DFT results

| crystal | symmetry | system | functional | remark | ΔEf [eV] |
|---|---|---|---|---|---|
| hexagonal Ga3Hf5 | P63/mcm | neutral Ga self-interstitial, 32-atom cell, Ga-rich | MACE-MPA-0 (machine-learned potential) | - | -0.16 |
| α-cristobalite silicon dioxide | P41212 | neutral vacant Si site, 24-atom cell, O-rich | DFT-PBE | doubtful: it includes the strain energy of another functional's geometry | 7.12 |